Relaxed structures from a DFT study of the aqueous oxidation of the Si-As bond of SiH2(OH)-AsH2 (a cluster model of arsenic-doped silicon) by H2O2 with NH3; 3 further explicit waters, its parts already together, multistep oxidation

They can include metastable forms and fragments. Learned potentials proposed many of the starting structures.

The reactants' complex (1 As, 16 H, 1 N, 6 O and 1 Si atoms, singlet), relaxed in B3LYP-D4 in a continuum of water:
25
pbc="F F F"
O -1.038 -0.367 0.269
Si -2.205 -1.358 0.789
As -1.426 -3.296 1.954
O -0.379 0.057 -2.167
O -0.999 1.326 -2.472
N 1.546 -0.831 0.821
O 0.696 2.876 -1.019
O 2.26 0.555 -1.58
O -0.474 2.002 1.309
H -0.41 1.975 -1.994
H -3.137 -0.676 1.738
H -3.042 -1.879 -0.335
H -0.439 -2.499 2.804
H -0.379 -3.623 0.892
H -0.694 -0.138 -1.208
H 0.496 -0.698 0.66
H 1.83 -0.377 1.694
H 2.046 -0.399 0.019
H 1.769 -1.829 0.876
H 0.316 2.632 -0.137
H 1.447 2.262 -1.142
H 1.375 0.315 -1.951
H 2.905 0.374 -2.281
H -1.29 2.485 1.508
H -0.771 1.112 0.954

The products' complex (1 As, 16 H, 1 N, 6 O and 1 Si atoms, singlet), relaxed in B3LYP-D4 in a continuum of water:
25
pbc="F F F"
O 0.31 -0.161 1.187
Si 1.69 -0.071 2
As 3.137 1.889 0.021
O -1.074 2.045 0.753
O 2.555 1.311 1.671
N 0.232 -0.51 -1.495
O -1.649 -2.704 -1.341
O -1.451 -2.118 1.323
O -1.037 2.041 -1.977
H -0.564 1.203 0.966
H 2.577 -1.23 1.673
H 1.49 -0.026 3.476
H 1.763 1.959 -0.65
H 3.403 0.498 -0.573
H -1.945 1.927 1.159
H 1.136 -0.68 -1.943
H 0.353 -0.386 -0.443
H -0.407 -1.312 -1.653
H -0.192 0.361 -1.87
H -1.675 -2.526 -0.365
H -2.537 -2.486 -1.66
H -0.786 -1.363 1.324
H -2.251 -1.756 1.731
H -1.942 1.992 -2.32
H -1.137 2.102 -0.992

An intermediate (1 As, 16 H, 1 N, 6 O and 1 Si atoms, singlet), relaxed in B3LYP-D4 in a continuum of water:
25
pbc="F F F"
O 0.782 0.433 1.133
Si 1.568 1.295 -0.098
As 1.453 3.368 1.353
O 1.432 -0.071 -1.337
O 2.144 -1.299 -0.998
N -1.034 -0.811 -2.257
O -2.361 -1.332 0.201
O -1.87 1.001 1.492
O 0.159 -2.269 0.632
H 0.625 -0.525 0.975
H 0.8 2.023 -1.161
H 3.056 1.221 -0.12
H 2.602 3.039 2.31
H 2.357 4.203 0.44
H -0.809 -2.097 0.531
H 1.472 -1.795 -0.473
H -1.457 -0.058 -2.81
H -0.07 -0.514 -1.926
H -1.633 -1.016 -1.428
H -2.323 -0.493 0.73
H -3.224 -1.737 0.378
H -2.082 1.062 2.436
H -0.888 0.886 1.452
H 0.258 -2.865 1.388
H -0.959 -1.65 -2.842

An intermediate (1 As, 16 H, 1 N, 6 O and 1 Si atoms, singlet), relaxed in B3LYP-D4 in a continuum of water:
25
pbc="F F F"
O 1.237 0.612 1.882
Si 2.333 0.667 0.652
As -0.828 3.132 -1.552
O 2.014 -0.501 -0.521
O 2.366 -1.81 0.007
N -0.481 -0.302 -2.002
O -2.052 -1.379 0.103
O -1.498 1.032 1.14
O 0.095 -2.89 0.782
H 1.378 0.012 2.633
H 2.103 1.918 -0.085
H 3.698 0.461 1.168
H -0.204 3.749 -0.296
H -2.224 3.648 -1.183
H -0.721 -2.368 0.573
H 1.469 -2.19 0.277
H -1.172 -0.836 -1.438
H 0.469 -0.515 -1.652
H -0.56 -0.535 -2.996
H -2.969 -1.664 0.23
H -1.959 -0.492 0.552
H -0.594 0.895 1.493
H -1.351 1.595 0.336
H 0.108 -2.965 1.748
H -0.658 0.725 -1.852
